Simulation summary

When cubic PbSc₃S₄ in Pm3̄m is calculated with LDA (remark: doubtful: the cell and its end members may not have kept one structure), the energy relative to the composition-weighted average of ScS and PbS in their Fm3̄m forms is 225.0 meV/atom.